Simulation summary

When the Li-Zr-Pt-Cd compound Li6Zr2Pt4Cd3 [I4/mmm] (wavelength: 633, thickness: 10) is calculated with PBEsol, the b* is 7, the C* is 7, the solar absorptance of a flat surface is 32 %, the daylight transmittance at a film thickness of 10 nm is 34 %, the spectral width of the hyperbolic region is 0.00 eV and the absolute reflectance anisotropy between polarizations at 633 nm is 7 points. When Cd12Si23C23 [P3m1] (wavelength: 450, thickness: 10) is calculated with PBEsol, the b* is 28, the C* is 28, the solar absorptance of a flat surface is 38 %, the daylight transmittance at a film thickness of 10 nm is 60 %, the spectral width of the hyperbolic region is 0.14 eV and the absolute reflectance anisotropy between polarizations at 450 nm is 5 points. When the Li-Mg-In compound Li2Mg2In [R-3m] (wavelength: 300, thickness: 10) is calculated with PBEsol, the b* is -3, the C* is 5, the solar absorptance of a flat surface is 31 %, the daylight transmittance at a film thickness of 10 nm is 11 %, the spectral width of the hyperbolic region is 0.00 eV and the absolute reflectance anisotropy between polarizations at 300 nm is 9 points. We ran r2SCAN on Nb2In7C (niobium indium carbide) [R-3m] (wavelength: 1240, thickness: 10) and found that its b* is 0.00, its C* is 0.00, its solar absorptance of a flat surface is 20 %, its daylight transmittance at a film thickness of 10 nm is 12 %, its spectral width of the hyperbolic region is 0.00 eV and its absolute reflectance anisotropy between polarizations at 1240 nm is 4 points.